Calculated properties

cubic GaNiFeMn (F-43m), under an applied pressure of 10 GPa
functional: MACE-MPA-0 (machine-learned potential)
volume: 11 Å³/atom